When a single Mo_Ti substitution 0.2 Å below the (100) surface of TiN is calculated with rev-vdW-DF2 (remark: run without spin, though it may be magnetic), the nearest-neighbor Mo–Ti distance is 2.87 Å.